| formula | case | method | remark | solute segregation energy to the energetically preferred site from a substitutional site in bulk CoSi₂ (negative if bound) [eV] |
|---|---|---|---|---|
| P substituting for Co at the Σ9 (221)[1-10] symmetric tilt grain boundary in fluorite CoSi2 | one solute per 1.27 nm² of boundary area | DFT-PBEsol | not checked against measurements | -0.02 |
| Al substituting for Co at the coincidence interface of Si-terminated CoSi2(111) with Ta-terminated WC-type TaN(0001) | one solute atom per 0.86 nm², matched at 7:12 surface cells, rotated by 10.9°, TaN strained by -2.2% and -2.2% | RPBE | not checked against measurements; an idealized interface, with no sites tried inside the TaN | -1.06 |
| Si-site P at the coincidence heterointerface of CoSi₂(111) (Si termination) with Ti(0001) | one impurity atom per 0.86 nm², near-coincidence match of 7:12 surface cells, in-plane rotation 10.9°, misfit accommodated by straining the titanium -2.2% and -2.2% | DFT-PBEsol | not checked against measurements; an idealized interface, with no sites tried inside the Ti; the partner has distorted; the interface was relaxed in a higher electronic state | -0.70 |